First-principles data

| Crystal | System | Method | Calculated largest gap near EF [eV] | Calculated electronic gap between occupied and empty levels [eV] | observed |
|---|---|---|---|---|---|
| stannite Cu2HgGeS4 | neutral germanium on the mercury site (GeHg), biaxial ε∥ = +1.5% on (001), 32 atoms/cell | HSE06+D3(BJ)-ATM | 0.516 | 0.516 | undoped Cu2HgGeS4 (high-temperature orthorhombic, Pmn21): band gap 1.6 eV |